DFT results

* NaLiTe [P4/nmm]: DFT-LDA (remark: doubtful: it includes the strain energy of another functional's geometry) formation energy -1.01 eV per atom
* ordered GaTe₀.₅Se₀.₅, two-dimensional crystal, double layer, interlayer rotation 180°, Te at the Ga top site: HSE06 hybrid DFT (remark: doubtful) ionization energy 5.92 eV
* tetragonal Li₃PSe₄ [I-42m]: mBJ hole mass (harmonic mean over directions) 1.280 m_e
* CaCl₂, two-dimensional crystal, two monolayers in the same orientation, chlorine above calcium: PBEsol+D3(BJ) ionization energy 7.98 eV